Calculated properties

With r²SCAN, we obtain for HfO2 (polar orthorhombic Pca2₁) doped with K on 6.25% of the cation sublattice and charge-balanced by vacancies on 4.69% of O sites (no applied stress, one SQS realization with cell contents Hf30K2O61) (remark: not checked against measurements; the polar phase is strongly distorted) a Hill bulk modulus, BH of 180 GPa and a shear modulus (Voigt–Reuss–Hill average) of 90 GPa.

With r2SCAN+rVV10, we obtain for Sc,W-codoped polar orthorhombic Hf0.5Zr0.5O2 (Pca2₁) with 12.5% Sc and 6.25% W on the cation sites (no applied stress, one SQS realization with cell contents Hf13Zr13Sc4W2O64) (remark: not checked against measurements) a Hill bulk modulus, BH of 194 GPa and a shear modulus (Voigt–Reuss–Hill average) of 106 GPa.

With HSE, we obtain for cation–anion codoped Pca2₁ HfO2 (Al on 3.12% of cation sites, H on 1.56% of anion sites) (no applied stress, one SQS realization with cell contents Hf31AlO63H) (remark: not checked against measurements) a Hill bulk modulus, BH of 210 GPa and a shear modulus (Voigt–Reuss–Hill average) of 113 GPa.